DFT (PBEsol) predicts that Mo (Im-3m) (in hydrostatic tension) (remark: past the first instability in r2SCAN) has a hydrostatic tensile stress (at 6% mean linear strain) of 33.6 GPa, a hydrostatic tensile stress (at 8% mean linear strain) of 39.3 GPa, a hydrostatic tensile stress (at 10% mean linear strain) of 43.0 GPa, a hydrostatic tensile stress (at 12% mean linear strain) of 45.3 GPa, a hydrostatic tensile stress (at 14% mean linear strain) of 46.3 GPa and a hydrostatic tensile stress (at 16% mean linear strain) of 46.5 GPa.